DFT (r2SCAN) predicts that BaAg(CO3)2 in C2/c, No. 15 has a largest on-site spin moment (sphere-integrated) of 0.38 μB.

DFT (r2SCAN) gives Lu5Ru2O12 in C2/m an EFG Vzz (Ru) of -17.6 ×10²¹ V/m², an electric field gradient asymmetry η at the ruthenium nucleus of 0.66, an abs(CQ) for Ru of 196 MHz and a highest ν_NQR(Ru) of 54.9 MHz.

r2SCAN+rVV10 gives Sr2YGaTe5 in Cmc21 a density of states effective mass for electrons of 0.36 mₑ, a CB effective density of states at room temperature of 5.4e+18 cm⁻³, an energy difference between the first and second conduction bands of 0.46 eV, a mh of 0.83 mₑ, a hole DOS mass mdh of 1.2 mₑ and an effective density of states in the valence band at room temperature of 3.2e+19 cm⁻³.

r2SCAN+rVV10 gives Rb2TiP2 in Ibam a density of states effective mass for electrons of 2.1 mₑ, a CB effective density of states at room temperature of 7.5e+19 cm⁻³, an energy difference between the first and second conduction bands of 0.04 eV, a mh of 0.45 mₑ, a hole DOS mass mdh of 0.99 mₑ and an effective density of states in the valence band at room temperature of 2.5e+19 cm⁻³.

r2SCAN+rVV10 gives Y6GaBi2 in P-62m, No. 189 a 4d-projected electron count per Y site in the occupied bands of 2.1, an occupied Y 4d band centre relative to EF of -1.90 eV, a 4s-projected electron count per Ga site in the occupied bands of 1.2, an occupied Ga 4s band centre relative to EF of -6.53 eV, a 4p-projected electron count per Ga site in the occupied bands of 2.6 and an occupied Ga 4p band centre relative to EF of -1.80 eV.

DFT (r2SCAN) gives CaRu2Zn2C in P4/mmm, No. 123 a modulus of rigidity of 70.1 GPa, a Young's modulus of 181 GPa, a Poisson's ratio σ of 0.29, a mass per unit volume of 6.99 g/cm3, a bulk modulus B of 137 GPa and a universal anisotropy index A^U of 0.82.

DFT (r2SCAN) predicts that MgZn2S3 in Cmc21 has a density of states effective mass for electrons of 0.23 mₑ, a CB effective density of states at room temperature of 2.8e+18 cm⁻³, an energy difference between the first and second conduction bands of 0.84 eV, a mh of 1.4 mₑ, a hole DOS mass mdh of 2.2 mₑ and an effective density of states in the valence band at room temperature of 8.2e+19 cm⁻³.

r2SCAN+U+rVV10 gives Fe2Cl13 in P-1, No. 2 an EFG Vzz (Fe) of 6.89 ×10²¹ V/m² and an electric field gradient asymmetry η at the iron nucleus of 0.69.

DFT (r2SCAN) gives HoGa3 in R-3m a formation energy of -0.6 eV/atom.

r2SCAN+U gives KIn2PuBr6 in R3, No. 146 an average QTAIM atomic volume of K of 22.1 Å³, an average QTAIM atomic volume of In of 34.3 Å³, an average QTAIM atomic volume of Pu of 21.8 Å³ and an average QTAIM atomic volume of Br of 43.2 Å³.

r2SCAN+rVV10 predicts that ScI2Br in Immm, No. 71 has an average volume per atom of 35 Å³ per atom.

hybrid DFT (HSE06) gives Ba2Cu(BO3)2 in C2/m, No. 12 a calculated VBM–CBM gap of 3.9 eV.